Simulation summary

r²SCAN+rVV10 run on Zr2FeP2 (P21/m, #11) finished: net magnetization = 0.4 μB per atom